Calculated properties

rhombohedral Ca3Ni7Sn2 in R-3m, rhombohedral
functional: DFT (r2SCAN)
Fermi-level DOS including spin-orbit effects: 0.51 per eV per atom

monoclinic Fr2NaCu2Cl6 in C2/m, monoclinic
functional: r2SCAN+rVV10
Fermi-level DOS including spin-orbit effects: 0.59 per eV per atom

rhombohedral CePuN2 in R-3m, rhombohedral
functional: DFT (r2SCAN)
Fermi-level DOS including spin-orbit effects: 0.87 per eV per atom

hexagonal SrAg2Au3 in P6/mmm, hexagonal
functional: DFT (r2SCAN)
Fermi-level DOS including spin-orbit effects: 0.35 per eV per atom

Ra3CoN3 in P63/m
functional: DFT (r2SCAN)
Fermi-level DOS including spin-orbit effects: 0.59 per eV per atom

Bi2Ta6O19 in P63/mcm
functional: DFT (r2SCAN)
Fermi-level DOS including spin-orbit effects: 0.011 per eV per atom

hexagonal LaPdSb in P63/mmc, hexagonal
functional: r2SCAN+rVV10
Fermi-level DOS including spin-orbit effects: 0.19 per eV per atom

monoclinic RhPtCu2 in C2/m, monoclinic
functional: DFT (r2SCAN)
Fermi-level DOS including spin-orbit effects: 0.90 per eV per atom
cohesive energy including spin-orbit coupling: 4.62 eV/atom